Simulation summary

Co₂HfGa (space group P4/mmm) (+3% equibiaxial strain in (001)) was studied in GGA-PBEsol, where its volume per atom equals 13.4 Å3/atom. Ba₂Au₂Ag₂SnGe₃ (space group C2) was studied in HISS+SOC, where its volume per atom equals 23.6 Å3/atom. Within r²SCAN, LiTaIrAl (space group F-43m) (+1.5% equibiaxial strain in (001)) is found to have a volume per atom of 14.6 Å3/atom. Mg2Hg3Se3Te2 (space group R3m) (+1.5% biaxial strain in the (0001) plane) was studied in PET-OMAD-S+D3(BJ) (machine-learned potential), where its volume per atom equals 29.5 Å3/atom. Within r²SCAN, CsRbCu₂BrCl₃ (space group Cm) is found to have a volume per atom of 28.4 Å3/atom. Within rev-vdW-DF2, Hf2CrIn (space group P4/mmm) (+2.4% uniaxial strain along [100]) is found to have a volume per atom of 18.9 Å3/atom. magnesium germanium nitride (MgGeN₂) (space group P3m1) was studied in PET-MAD-S 1.6 (machine-learned potential), where its volume per atom equals 12.0 Å3/atom. Within PET-OMat-S (machine-learned potential), KNiF2Cl2 (space group P4/mmm) is found to have a volume per atom of 20.0 Å3/atom. Within DFT-LDA, Ba₃AlN₃ (space group P6₃/m) is found to have a volume per atom of 21.6 Å3/atom. Within Stillinger-Weber (force field), CdZnSeTe (space group P3m1) is found to have a volume per atom of 27.9 Å3/atom. K₂MoOF₅ (space group I4mm) was studied in r²SCAN+D3(BJ)-ATM, where its volume per atom equals 15.9 Å3/atom. Au₅Ni (space group P4/mmm) was studied in PET-OMat-S (machine-learned potential), where its volume per atom equals 16.7 Å3/atom.